Crystal & Space group & Method & Longitudinal sound velocity [km/s] & v$_T$ [km/s] & Characteristic Debye temperature Θ [K] & measured \\
\hline
corundum-type Ti$_2$O$_3$ & R$\bar{3}$c, no. 167 & vdW-DF-cx & 8.64 & 4.37 & 671 & longitudinal speed of sound = 8.535 km/s (α-Al2O3 type, 296 K, Hill average of single-crystal constants, ultrasonic pulse), transverse speed of sound = 4.543 km/s (α-Al2O3 type, 296 K, Hill average of single-crystal constants, ultrasonic pulse), Debye temperature = 691.7 K (α-Al2O3 type (trigonal), single crystal, 296 K, from elastic constants, from Hill average moduli, ultrasonic pulse) \\